Calculations on Mg on B's site next to interstitial H in h-BN in P63/mmc (at the measured lattice, charge 0, atom: Mg with 4 N at 1.91 to 2.16 Å and 1 H at 2.00 Å, part of the defect) with r2SCAN yield a ground-state q_Bader(Mg) of 1.62 e. With r2SCAN, we obtain for the magnesium-hafnium pair (MgZr–HfZr) in baddeleyite (zirconia) (charge 0, atom: Mg with 7 O at 2.03 to 2.35 Å, part of the defect) a ground-state q_Bader(Mg) of 1.71 e.